Crystal, Space group, Theory, Remark, Bulk modulus B_0 [GPa]
L12 FeCu3, -, rVV10, not the ground state, 140
KNaTl2O2, Cm, GGA-PBEsol, -, 23
Ga5NP4, R3m, PET-OMAD-S+D3(BJ) (machine-learned potential), -, 93
MoPtNi2, I4/mmm, PET-OMat-S (machine-learned potential), -, 236
Y6ZnAg, I4/mmm, MACE-MPA-0 (machine-learned potential), -, 44
MnCo2Al3, P4/mmm, GGA-PBEsol, -, 175
BiSbTe2I2, Pm, MACE-MPA-0+D3(BJ) (machine-learned potential), -, 28
VHfWC3, P-3m1, GGA-PBEsol, -, 315
Cu3Ag, P-6m2, PET-MAD-S 1.6 (machine-learned potential), -, 123
Rb2CdZrO4, I-4, GGA-PBEsol, -, 40
SrCaN2H, P-1, GGA-PBEsol, -, 44
SrCa3Bi6, C2, GGA-PBEsol, -, 41
Ta3PtN, Pm-3m, GGA-PBEsol, -, 280
Hg5SSe4, I-4m2, Stillinger-Weber (force field), -, 55
TiNiIn5, P4/mmm, PET-OMat-S (machine-learned potential), -, 70
Sn2HfS3Se3, P3m1, PET-OMat-S+D3(BJ) (machine-learned potential), -, 38